## zirconium carbide [Fm3̄m], under uniaxial tension along [111], all other stress components relaxed
r2SCAN results
Zr-C bond length (most elongated bond of this type) under a tensile strain of 0%: 2.356 angstrom
Zr-C bond length (most elongated bond of this type) under a tensile strain of 1%: 2.361 angstrom
Zr-C bond length (most elongated bond of this type) under a tensile strain of 2.5%: 2.368 angstrom
Zr-C bond length (most elongated bond of this type) under a tensile strain of 5%: 2.382 angstrom
Zr-C bond length (most elongated bond of this type) under a tensile strain of 7.5%: 2.397 angstrom
Zr-C bond length (most elongated bond of this type) under a tensile strain of 10%: 2.413 angstrom